Q: What does r2SCAN give for a neutral O vacancy (V_O) in Ba₂CrNbO₆ (space group Fm3̄m) (supercell of 40 atoms) (remark: not the ground state)?
A: The cell spin magnetic moment is 12 μ_B and the largest atomic spin magnetic moment is 2.919 μ_B.

Task: estimate the PET-OMat-S (machine-learned potential) result for Ir3Rh3Co10 (space group C2).
Answer: isotropic shear modulus μ (Hill approximation) 109.6 GPa, E_Hill 244.1 GPa, largest normal-mode wavenumber at the simulation cell's Brillouin-zone center 246.9 cm-1, Rh₃Co₅–Ir₃Co₅ mixing energy (I4̄m2 endmembers as reference) 2.687 meV atom⁻¹, ν_VRH 0.114 and longitudinal sound speed in the polycrystalline material 4.467 km/s

Task: estimate the HSE06 result for a RhAuCuZn(110) slab (space group F4̄3m) (t_film = 10.6 Å).
Answer: computed band gap 0.0 eV

Task: estimate the r2SCAN+SOC result for Pd-site Sb (Sb_Pd) (10-fold site) in Pd₃S (space group Cmcm) (with 8.33% antimony).
Answer: DOS near E_F (about ±0.4 eV) 0.521 states/eV per atom

Task: estimate the HSE06 result for neutral interstitial C (Cᵢ) in CuIn₄ (space group C2/m) (30-atom cell, In-rich growth conditions) (remark: doubtful: it includes the strain energy of another functional's geometry).
Answer: E_f 3.1 eV

Q: What does r2SCAN+D3(BJ) give for HfZr₄TiN₆ (space group Pm)?
A: The DOS near E_F (about ±0.4 eV) is 0.338 states/eV per atom.

Task: estimate the r2SCAN result for Ag9Cu (space group C2/m).
Answer: minimum interatomic distance 2.754 Å

Q: What does PBEsol give for the (110) surface of Ta4Rh (space group I4/m) (15.1 Å film)?
A: The DOS near E_F (about ±0.2 eV) is 1.031 states/eV per atom.